Computed values

- HfZr3O8 [Pm], -1.2% isotropic strain within the (001) plane: DFT (PBEsol) (remark: doubtful) electron effective mass 1.91 m0
- MgBi2TiO6 [R-3]: revPBE electron effective mass 0.46 m0
- Pb3Ti2O7 [I4/mmm], at the lattice parameters of Pb3Zr2O7: DFT (PBEsol) electron effective mass 0.83 m0
- SnGe7S2Se6 [Pm], -0.8% biaxial strain in the (001) plane: DFT (PBEsol) electron effective mass 0.23 m0